When CdHg3STe3 (Pmm2) is calculated with PBEsol, the volume is 32 Å³ per atom.
We ran HSE06 on Pt3RuSi4Zr2 (P-4m2) and found that its density of states within about 0.4 eV of the Fermi level is 0.264 states/eV per atom.
When a neutral missing N atom (site 1 of 2) in AlInN3Sc (C2/c) (36-atom supercell) is calculated with r2SCAN, the mean outward shift of the defect site's first shell of neighbours is 0.028 Å and the largest shift of a host atom is 0.344 Å.
We ran rMS-RPBEl on a neutral Sc-on-Sb antisite in Ga3Sb3Sc10 (P-62m) (32-atom supercell, referenced to the pure elements) (remark: doubtful: it includes the strain energy of another functional's geometry) and found that its formation energy is 3.8 eV.